DFT results

[DFT (PBE)] hexagonal nickel(II) telluride (space group P63/mmc, no. 194), keeping the TiTe lattice: net magnetic moment = 0.00 μB per atom